DFT results

| crystal | space group | functional | result |
|---|---|---|---|
| copper zirconate (CuZrO3) | P2_1/m | DFT-r2SCAN | net magnetization 0.0 μ_B/atom |
| LaHfO2(AsO4) | P-1 | r²SCAN+rVV10 | energy relative to competing phases 23 meV per atom |
| Ga5Ge2 | Pnma | DFT-r2SCAN | net magnetization 0.0 μ_B/atom |
| CsFeO2 | C2/c | r²SCAN+U | E_form -1.6 eV per atom |
| BiCu4O4 | C2/m | r²SCAN+rVV10 | computed direct band gap 0.86 eV |
| Sr3Mo2Al3 | Cmcm | DFT-r2SCAN | ρ_calc 4.12 g cm⁻³; energy relative to competing phases 460 meV per atom; cohesive energy 3.21 eV per atom; electronic density of states at the Fermi level N(EF) 0.46 per eV per atom |
| LaYO3 | Cm | DFT-HSE06 | computed band gap 5.1 eV |
| Gd2Mo2O7 | I41/a | r²SCAN+U | E_form -2.9 eV per atom |
| VSbF8 | P-1 | r²SCAN+rVV10 | E_form -2.8 eV per atom |
| Ta3W | P4/mmm | DFT-r2SCAN | ρ_calc 17.33 g cm⁻³; energy relative to competing phases 16 meV per atom; cohesive energy 8.01 eV per atom; electronic density of states at the Fermi level N(EF) 1.02 per eV per atom |
| Mg3Co9Si16O39(CN)F9 | P1 | r²SCAN+U+rVV10 | G 21 GPa; modulus of elasticity 53 GPa |
| Li3Co4Ni3Ga8 | Cmmm | DFT-r2SCAN | atomic volume 12 Å3/atom |